Simulation summary

Formula  Case  Method  Remark  Result
clean (010)-oriented NiSi surface (Pnma convention, b shorter than a and c)  surface Ni atom (bonded to H and 5 Si, and to Ge of the adsorbate; 0.2 Å above the adsorbate-free surface's top heavy atom) beside reacted GeH4 (split into GeH3 (on Ni and Si) and H (on Si)), coverage 0.89 per nm²  r²SCAN+rVV10  the thin slab distorts; the surface is metastable, as it has a lower form; other products may be lower  length of the Ni–H bond 1.60 angstrom; minimum bond distance r$_{min}$(Ni–Si) 2.31 angstrom; longest Ni-Si bond distance 2.65 angstrom; Ni(surface)-Ge(adsorbate) bond distance 2.41 angstrom
bare NiAl (110) substrate  surface Ni atom (bonded to H, 6 Al and 4 Ni, and to Si of the adsorbate; level with the adsorbate-free surface's top heavy atom; one of 2 alike) beside intact adsorbed SiH4, coverage 1.08 per nm²  r²SCAN+rVV10  partly dissociated, with a bond stretched by over 18%  length of the Ni–H bond 1.54 angstrom; minimum bond distance r$_{min}$(Ni–Al) 2.52 angstrom; longest Ni-Al bond distance 2.55 angstrom; min. Ni-Ni bond distance 2.81 angstrom; length of the longest nickel–nickel bond 2.93 angstrom; Ni(surface)-Si(adsorbate) bond distance 2.30 angstrom